Crystal & System & Functional & Remark & Segregation energy from a substitutional site in bulk CoSi2 (negative if bound) (most stable site) [eV] \\
\hline
B substituting for Si at the coincidence interface of Si-terminated CoSi2(111) with bcc Ta(110) & one solute atom per 1.22 nm², matched at 5:8 surface cells, rotated by 24.7°, Ta strained by 0.5% and -1.5% & DFT-PBEsol & not checked against measurements; an idealized interface, with no sites tried inside the Ta & -1.34 \\